Simulation summary

We ran r2SCAN+rVV10 on C₄H₄N₂O₂ (space group Pbca) and found that its electron effective mass is 2.40 m_e.